[DFT (r2SCAN)] CdCaSe2 [Pmn21]: ρ_calc = 4.66 g/cc, decomposition energy (negative if stable) = 25 meV/atom, energy of cohesion = 3.57 eV/atom
[r²SCAN+rVV10] NiTi2Te5 [C2/m]: ρ_calc = 6.60 g/cc, decomposition energy (negative if stable) = 66 meV/atom, energy of cohesion = 4.02 eV/atom, N(E_F) = 0.46 per eV per atom
[DFT (r2SCAN)] CuBiBaF7 [Pc]: ρ_calc = 6.08 g/cc, decomposition energy (negative if stable) = 32 meV/atom, energy of cohesion = 4.28 eV/atom
[r²SCAN+U] NiCu2F8 [Pbcn]: ρ_calc = 4.79 g/cc, decomposition energy (negative if stable) = 31 meV/atom
[DFT (r2SCAN)] Al2NbTiHf2 [P-4m2]: ρ_calc = 8.11 g/cc, decomposition energy (negative if stable) = 102 meV/atom, energy of cohesion = 5.43 eV/atom, N(E_F) = 0.88 per eV per atom
[DFT (r2SCAN)] SnFe2CdAg4O8 [P1]: ρ_calc = 6.27 g/cc, decomposition energy (negative if stable) = 142 meV/atom, energy of cohesion = 3.95 eV/atom
[DFT (r2SCAN)] Mg2SbN3 [Cmme], no spin: ρ_calc = 4.44 g/cc, energy of cohesion = 3.81 eV/atom
[r²SCAN+rVV10] MgCaTe2 [R-3m]: ρ_calc = 4.59 g/cc, decomposition energy (negative if stable) = 34 meV/atom, energy of cohesion = 3.70 eV/atom
[DFT (r2SCAN)] V2ScGe [P4/mmm]: ρ_calc = 5.35 g/cc, decomposition energy (negative if stable) = 45 meV/atom, energy of cohesion = 4.79 eV/atom, N(E_F) = 0.59 per eV per atom
[DFT (r2SCAN)] ordered In0.5Ga1.5O3 [R3]: ρ_calc = 6.74 g/cc, decomposition energy (negative if stable) = 44 meV/atom, energy of cohesion = 4.78 eV/atom
[DFT (r2SCAN)] LiSi2N3 [Imm2]: ρ_calc = 3.03 g/cc, decomposition energy (negative if stable) = 61 meV/atom, energy of cohesion = 5.47 eV/atom
[DFT (r2SCAN)] BeMg2O3 [Cmc21]: ρ_calc = 3.32 g/cc, decomposition energy (negative if stable) = 101 meV/atom, energy of cohesion = 5.50 eV/atom
[DFT (r2SCAN)] Pd2Fe4Ba3As6 [I4/mmm]: ρ_calc = 6.55 g/cc, decomposition energy (negative if stable) = 38 meV/atom, energy of cohesion = 4.05 eV/atom, N(E_F) = 0.38 per eV per atom
[DFT (r2SCAN)] WC-type rhenium monocarbide: ρ_calc = 16.49 g/cc, energy of cohesion = 7.39 eV/atom, N(E_F) = 0.362 per eV per atom
[r²SCAN+U] WSc3O6 [R3]: ρ_calc = 5.72 g/cc, decomposition energy (negative if stable) = 107 meV/atom
[DFT (PBEsol)] Be2Co2Sc [I4/mmm]: ρ_calc = 5.18 g/cc, decomposition energy (negative if stable) = 193 meV/atom, N(E_F) = 0.69 per eV per atom
[r²SCAN+rVV10] BiSb [C2/m]: ρ_calc = 8.18 g/cc, decomposition energy (negative if stable) = 48 meV/atom, energy of cohesion = 2.64 eV/atom, N(E_F) = 0.12 per eV per atom [observed: BiSb (R-3m): density 8.392 g/cm³ (284.15 K, specific gravity of Bi-Sb alloy)]
[DFT (r2SCAN)] AuGaZrO4 [P-1]: ρ_calc = 7.34 g/cc, energy of cohesion = 5.56 eV/atom
[DFT (r2SCAN)] TiPt2Ge [P63/mmc]: ρ_calc = 13.17 g/cc, decomposition energy (negative if stable) = 135 meV/atom, energy of cohesion = 5.72 eV/atom, N(E_F) = 0.78 per eV per atom
[DFT (r2SCAN)] beryllium nitride (Be3N2) [R-3c]: ρ_calc = 2.76 g/cc, decomposition energy (negative if stable) = 230 meV/atom, energy of cohesion = 5.18 eV/atom [observed: Be3N2 (Ia-3): density 2.71 g/cm³ (printed as specific gravity)]
[r²SCAN+rVV10] Mn7MoAs6 [C2/m]: ρ_calc = 6.72 g/cc, energy of cohesion = 3.88 eV/atom, N(E_F) = 0.381 per eV per atom
[r²SCAN+rVV10] W2CuO6 [Immm]: ρ_calc = 8.55 g/cc, decomposition energy (negative if stable) = 84 meV/atom, energy of cohesion = 6.21 eV/atom, N(E_F) = 0.19 per eV per atom
[DFT (r2SCAN)] MnMo2W2 [R-3m]: ρ_calc = 13.27 g/cc, decomposition energy (negative if stable) = 88 meV/atom, energy of cohesion = 6.00 eV/atom, N(E_F) = 0.51 per eV per atom
[DFT (r2SCAN)] Cu2NiZr [Pmmn]: ρ_calc = 8.26 g/cc, decomposition energy (negative if stable) = 27 meV/atom, energy of cohesion = 4.78 eV/atom, N(E_F) = 0.48 per eV per atom